{"formula": "SnSiO4", "sg": "P-421m", "case": "(100) surface, 8.9 Å film", "xc": "HSE06@PBE", "electron affinity [eV]": 5.32}
{"formula": "cubic AlP(110) slab", "case": "11.6-Å-thick slab", "xc": "HSE06", "electron affinity [eV]": 4.33}